Calculated properties

r²SCAN+rVV10 predicts that a sheet of HfPtS4 has a valence band maximum below the vacuum level of 6.43 eV.
hybrid DFT (HSE06) gives Mg₃STe₂(112̄0) surface (space group No. 164) (10.0 Å film) a valence band maximum below the vacuum level of 5.11 eV.
DFT (LDA) gives the (11-20) surface of Pb2SSe (space group R3m) (8.4 Å film) a valence band maximum below the vacuum level of 4.83 eV.
DFT-PBE predicts that AlTaO₄(110) surface (space group No. 109) (4.6 Å film) has a valence band maximum below the vacuum level of 8.01 eV.
In experiments on AlAs (F-43m), the ionisation energy is 6 eV. DFT-PBEsol gives wurtzite AlAs(112̄0) surface (space group No. 186) (10.0 Å film) a valence band maximum below the vacuum level of 5.47 eV.
HSE06@PBE predicts that the (0001) face of akimotoite (MgSiO₃) (13.7 Å film) has a valence band maximum below the vacuum level of 6.29 eV.
DFT-PBE gives the (010) surface of GeSiN2O (space group Cc) (8.5 Å film) a valence band maximum below the vacuum level of 6.56 eV.
AM05 predicts that ZrTiO₄(001) surface (space group No. 12) (19.4 Å film) has a valence band maximum below the vacuum level of 7.94 eV.
hybrid DFT (HSE06) gives a thin film exposing the (110) face of ZnSe (about 12 Å thick) a valence band maximum below the vacuum level of 6.35 eV.
DFT-PBEsol predicts that a two-dimensional crystal of PtTeSe (remark: doubtful) has a valence band maximum below the vacuum level of 4.87 eV.
DFT-PBE gives YScInN₃(112̄0) surface (space group No. 156) (6.7 Å film) a valence band maximum below the vacuum level of 3.81 eV.
rev-vdW-DF2 predicts that a two-dimensional crystal of SnGeBi₄Te₈ (space group No. 12) (2 layers) has a valence band maximum below the vacuum level of 5.09 eV.
DFT-PBEsol predicts that MgCd₂PAs(112̄0) surface (space group No. 156) (4.2 Å film) has a valence band maximum below the vacuum level of 4.94 eV.
DFT-PBEsol gives a two-dimensional crystal of InSbTe₂Se (remark: doubtful) a valence band maximum below the vacuum level of 4.82 eV.
r²SCAN+D3(BJ) gives a two-dimensional crystal of PbSnO₂ (space group No. 129) (5 layers) (remark: doubtful) a valence band maximum below the vacuum level of 3.35 eV.
r²SCAN+D3(BJ)-ATM predicts that SnGe₄Si(112̄0) surface (space group No. 156) (8.3 Å film, hydrogen-capped) has a valence band maximum below the vacuum level of 4.60 eV.